With r²SCAN on HSE06 geometries, we obtain for a nearest-neighbor Hᵢ–Hᵢ pair in rutile titania (space group No. 136) (charge 0, spin 1, about C1 symmetry, nucleus: O with 3 Ti at 1.87 to 2.03 Å, 5.85 Å from the atom with the most spin) a spin-up minus spin-down electron count in the atom's Voronoi cell of 0.010 electrons.

With PBE0-D3(BJ)//ωB97X-D3(BJ), we obtain for the gas-phase dissociative ionization e⁻ + Y(OMe)2 → Y(OMe)⁺ + OCH3 + 2 e⁻ (remark: not checked against measurements) a 0 K thermochemical limit for the reaction of 10.25 eV.

With ωB97M-V//r²SCAN+rVV10, we obtain for the ligand transfer F* + SiCl2(CH3)2 → Cl* + SiFCl(CH3)2, which hands Cl to a top Al atom (originally bonded to 3 O and 3 F) on fluorinated α-Al₂O₃(0001) with 15.3 F/nm² (1.37 nm² supercell) (remark: not checked against measurements) an adsorption energy before reaction (negative if bound) of -0.35 eV and a reaction energy from the separated reactants to the separated products, in the surface's lowest form found of 0.61 eV.

With r²SCAN-D4//ωB97X-D3(BJ), we obtain for the gas-phase ion-pair formation e⁻ + AsH2I → AsHI⁺ + H⁻ + e⁻ (remark: not checked against measurements) a 0 K thermochemical limit for the reaction of 10.73 eV.

Calculations on an O atom (in C4H12NO3Si; bonded to 2 O) of the adsorbed product of the step O-SiMe2(NMe2)* + O3 → O-SiMe2(NMeCH2-OOOH)* (earlier: SiMe2(NMe2)2 binds at O-H and loses NMe2 as HNMe2) on SiO₂(101) (α-cristobalite, single SiOH: 4.9 nm⁻²) (surface coverage 0.61 nm⁻²) with r²SCAN ΔSCF on r²SCAN+rVV10 geometries (remark: not checked against measurements; the product may have lower forms; less sure, as electrons probably drifted into a level that the hole pulls down) yield a core-level O 1s binding-energy shift (relative to O bonded to 2 O in gaseous O3) of -6.47 eV and a final-state (screening) part of the O 1s shift (relative to O bonded to 2 O in gaseous O3) of -2.22 eV.

With optB88-vdW//rev-vdW-DF2, we obtain for COOH(a) → CO(a) + OH(a), CoAl(110), Al/Co termination (remark: the same calculation in rev-vdW-DF2 missed its lab check) a barrier height from the adsorbed reactant to the transition state of 0.45 eV.

With HSE06 on r²SCAN+rVV10 geometries, we obtain for a free-standing (001) film of 2 cation layers cut from monoclinic (P21/c) ZrO2 (with 2 H2O taken up on each face per 27 Å² cell) (remark: not checked against measurements; sensitive to the arrangement of H) an absolute difference in E_vac between the top and bottom surfaces of 0.00 eV and a ΔIP vs. bare film (bulk VBM reference, mean of both surfaces) of -0.85 eV.

Calculations on an adsorption layer of CHC on the (101̄1) facet of hexagonal MoSi₂ with silicon termination (supercell area of 1.07 nm²) with RPBE//rev-vdW-DF2 (remark: not checked against measurements; the surface itself rearranges) yield an average formation energy per adsorbate at a coverage of 8.4 nm⁻², relative to gas-phase CH₄ and H₂ of 3.85 eV, an average formation energy per adsorbate at a coverage of 9.4 nm⁻², relative to gas-phase CH₄ and H₂ of 3.97 eV, an average formation energy per adsorbate at a coverage of 12.2 nm⁻², relative to gas-phase CH₄ and H₂ of 4.19 eV and an average formation energy per adsorbate at a coverage of 14.1 nm⁻², relative to gas-phase CH₄ and H₂ of 4.48 eV.